Calculated properties

According to DFT (r2SCAN), neutral antisite indium on the bismuth sublattice in Au4InBiSb2 [#139] (supercell of 32 atoms) has a mean outward displacement of first-shell atoms from the defect site of -0.056 angstrom and a maximum atomic displacement in the host lattice of 0.067 angstrom.